DFT results

melt-quenched amorphous Si0.67Zr0.17Al0.09Ca0.07O1.191N0.463
functional: DFT (r2SCAN)
remark: a learned potential made the glass
total dielectric constant (electronic + ionic): 8.93

melt-quenched amorphous Hf0.52Sr0.39Y0.09O1.406N0.106
functional: DFT (r2SCAN)
remark: a learned potential made the glass
total dielectric constant (electronic + ionic): 16.3